crystal, symmetry, system, theory, remark, "change in fault energy per 1% of sites, estimated for a dilute random solid solution [mJ/m²]"
Ru, "Fm-3m, No. 225", W substituting for Ru at an intrinsic stacking fault (ISF) on (111), r²SCAN (VASP), this method missed its lab check; no larger than its uncertainty, -1.7
Cu, "Fm-3m, No. 225", substitutional Mn solute on the Cu site at a coherent (111) twin boundary, DFT (r2SCAN), this method missed its lab check, -0.3